Calculated properties

We ran G0W0+BSE on trigonal TiZr2SrBa2O9 [P-3m1, No. 164] (in the unit cell of Ba2SrZr2PbO9) and found that its E_B of the lowest-lying direct exciton is 0.833 eV, its energy of the lowest optically active exciton is 3.721 eV and its BSE refractive index at 589 nm is 2.251.

We ran HSE06+BSE on tetragonal carbon diselenide (CSe2) [P42/mnm, No. 136] and found that its E_B of the lowest-lying direct exciton is 1.743 eV and its energy of the lowest optically active exciton is 2.630 eV.

When trigonal lithium hexafluorostannate (Li2SnF6) [P-31m, No. 162] is calculated with HSE06+BSE, the E_B of the lowest-lying direct exciton is 2.499 eV, the energy of the lowest optically active exciton is 5.645 eV and the BSE refractive index at 589 nm is 1.534.

We ran HSE06+BSE on triclinic C2H5PO2 [P1, No. 1] (at a pressure of 4 GPa) and found that its E_B of the lowest-lying direct exciton is 2.375 eV and its BSE refractive index at 589 nm is 1.947.

We ran HSE06+BSE on monoclinic TlK2CsCl4 [P2/m, No. 10] and found that its E_B of the lowest-lying direct exciton is 1.098 eV, its energy of the lowest optically active exciton is 3.911 eV, its strong-absorption edge at α = 10 × 10⁴ cm⁻¹ is 3.779 eV, its spectral reflectance at 589 nm is 10.05 % and its optical constant n at 589 nm is 1.928.

When KBa2O6I [R-3] is calculated with HSE06+BSE, the E_B of the lowest-lying direct exciton is 1.742 eV, the spectral reflectance at 589 nm is 9.497 % and the optical constant n at 589 nm is 1.891.

When rhombohedral ordered NaMg0.5Zn0.5F3 [R3, No. 146] is calculated with G0W0+BSE, the E_B of the lowest-lying direct exciton is 2.183 eV, the energy of the lowest optically active exciton is 7.066 eV and the BSE refractive index at 589 nm is 1.389.

When orthorhombic cesium cyanide (CsCN) [Pmmn, No. 59] is calculated with HSE06+BSE, the E_B of the lowest-lying direct exciton is 3.289 eV, the energy of the lowest optically active exciton is 3.493 eV and the BSE refractive index at 589 nm is 1.587.

We ran HSE06+BSE on CClF3 [Cmc21] (at 4 GPa) and found that its E_B of the lowest-lying direct exciton is 3.652 eV, its energy of the lowest optically active exciton is 7.196 eV and its BSE refractive index at 589 nm is 1.595.

When trigonal hafnium tungstate (HfW2O8) [P-3m1, No. 164] (+2% equibiaxial strain in (0001), other strain components zero) is calculated with HSE06+BSE, the E_B of the lowest-lying direct exciton is 1.421 eV, the energy of the lowest optically active exciton is 3.860 eV and the BSE refractive index at 589 nm is 2.011.

When cubic zinc peroxide (ZnO2) [Pa-3, No. 205] (+3% strain applied along the [110] axis) is calculated with HSE06+BSE, the E_B of the lowest-lying direct exciton is 1.292 eV, the energy of the lowest optically active exciton is 3.175 eV, the spectral reflectance at 589 nm is 10.37 % and the optical constant n at 589 nm is 1.950.

We ran HSE06+BSE on rhombohedral carbonyl sulfide (COS) [R3m, No. 160] and found that its E_B of the lowest-lying direct exciton is 4.183 eV and its energy of the lowest optically active exciton is 4.900 eV.

When SrZrF6 [R-3] is calculated with HSE06+BSE, the E_B of the lowest-lying direct exciton is 3.892 eV, the energy of the lowest optically active exciton is 6.144 eV and the BSE refractive index at 589 nm is 1.446.

When orthorhombic tin dioxide (SnO2) [Ama2, No. 40] is calculated with HSE06+BSE, the E_B of the lowest-lying direct exciton is 1.081 eV, the energy of the lowest optically active exciton is 2.938 eV, the strong-absorption edge at α = 10 × 10⁴ cm⁻¹ is 2.837 eV, the spectral reflectance at 589 nm is 10.02 % and the optical constant n at 589 nm is 1.926. In experiments on SnO2 (P42/mnm), the refractive index is 2 (at 589 nm). In experiments on SnO2 (rutile, P42/mnm), the exciton binding energy is 0.033 eV (single crystal, 1.3 K, Rydberg of series n = 2 to 5, exciton absorption series).

When monoclinic CH3I [P21/c, No. 14] is calculated with HSE06+BSE, the E_B of the lowest-lying direct exciton is 1.400 eV, the energy of the lowest optically active exciton is 3.159 eV and the BSE refractive index at 589 nm is 1.966.

We ran HSE06+BSE on thortveitite (Sc2Si2O7) [C2/m] (at 10 GPa) and found that its E_B of the lowest-lying direct exciton is 1.135 eV, its energy of the lowest optically active exciton is 6.153 eV and its BSE refractive index at 589 nm is 1.877. Experimentally, Sc2Si2O7 (thortveitite, C2/m) at ambient pressure has a refractive index of 1.809 (single crystal, at 589 nm, greatest principal value).

When PbSnO3 [C2/m] (+1.5% biaxial strain in the (001) plane) is calculated with HSE06+BSE, the E_B of the lowest-lying direct exciton is 0.434 eV and the BSE refractive index at 589 nm is 2.470.

We ran HSE06+BSE on tetragonal Cr2CdSrO8 [I-4m2, No. 119] and found that its E_B of the lowest-lying direct exciton is 2.182 eV and its energy of the lowest optically active exciton is 2.252 eV.

When moganite (silica) (shear strain of +3% between the [010] and [001] directions) is calculated with HSE06+BSE, the E_B of the lowest-lying direct exciton is 1.102 eV and the BSE refractive index at 589 nm is 1.603. When unstrained SiO2 (amorphous) is measured, the refractive index is 1.46 (glass). When unstrained SiO2 (α-quartz, P3121) is measured, the exciton binding energy is 0.6 eV (single crystal, approximate, absorption edge minus first exciton peak).

We ran HSE06+BSE on orthorhombic TiHfMgO5 [Cmc21, No. 36] (+2.4% equibiaxial strain in (001), other strain components zero) and found that its E_B of the lowest-lying direct exciton is 1.136 eV, its energy of the lowest optically active exciton is 3.730 eV and its BSE refractive index at 589 nm is 2.125.

We ran G0W0+BSE on rhombohedral TaLi7O6 [R3, No. 146] ((10-10) in-plane biaxial strain of +0.5%) and found that its E_B of the lowest-lying direct exciton is 1.913 eV, its energy of the lowest optically active exciton is 5.610 eV and its BSE refractive index at 589 nm is 1.876.

When orthorhombic Al2Sr2O5 [Immm, No. 71] is calculated with HSE06+BSE, the E_B of the lowest-lying direct exciton is 1.000 eV and the BSE refractive index at 589 nm is 1.722.

We ran G0W0+BSE on cubic sodium niobate (NaNbO3) [Pm-3m, No. 221] and found that its E_B of the lowest-lying direct exciton is 0.299 eV, its energy of the lowest optically active exciton is 3.363 eV and its BSE refractive index at 589 nm is 2.563.

When alpha-quartz GeO2 [P3121] (-3% uniaxial strain along [0001]) is calculated with HSE06+BSE, the E_B of the lowest-lying direct exciton is 0.806 eV and the BSE refractive index at 589 nm is 1.802. In experiments on unstrained GeO2 (quartz, P3121), the refractive index is 1.735.

When In2ZrCl6 [P-3m1] (on the lattice of In2TiCl6) is calculated with HSE06+BSE, the E_B of the lowest-lying direct exciton is 0.626 eV and the BSE refractive index at 589 nm is 2.434.

When monoclinic C3ClN [P21/m, No. 11] (at a pressure of 3 GPa) is calculated with HSE06+BSE, the E_B of the lowest-lying direct exciton is 2.086 eV and the BSE refractive index at 589 nm is 2.078.

We ran HSE06+BSE on trigonal molybdenum hexafluoride (MoF6) [P-31m, No. 162] (at a pressure of 2 GPa) and found that its E_B of the lowest-lying direct exciton is 3.831 eV and its energy of the lowest optically active exciton is 3.476 eV.

We ran HSE06+BSE on rhombohedral Zr2SnSrO6 [R3, No. 146] (at a pressure of 4 GPa) and found that its E_B of the lowest-lying direct exciton is 0.456 eV, its energy of the lowest optically active exciton is 3.590 eV and its BSE refractive index at 589 nm is 2.366.

We ran G0W0+BSE on N [P63/mmc] and found that its E_B of the lowest-lying direct exciton is 6.220 eV, its energy of the lowest optically active exciton is 12.18 eV and its BSE refractive index at 589 nm is 1.290. In experiments on N2 (solid), the refractive index is 1.22 (4 K).

We ran G0W0+BSE on monoclinic GaMgF5 [C2/c, No. 15] ((100) in-plane biaxial strain of -1.2%) and found that its E_B of the lowest-lying direct exciton is 1.946 eV, its energy of the lowest optically active exciton is 9.070 eV and its BSE refractive index at 589 nm is 1.408.

We ran HSE06+BSE on TlSnGaF6 [P3] and found that its E_B of the lowest-lying direct exciton is 0.891 eV, its energy of the lowest optically active exciton is 4.592 eV and its BSE refractive index at 589 nm is 1.930.

We ran G0W0+BSE on MgSc2SiO6 [R-3] and found that its E_B of the lowest-lying direct exciton is 1.003 eV, its energy of the lowest optically active exciton is 6.349 eV and its BSE refractive index at 589 nm is 1.935.